Formula  Symmetry  System  Theory  Theoretical bandgap [eV]
YZn6Sb  P4/mmm  on the lattice of YPd6Sb  HISS  0.00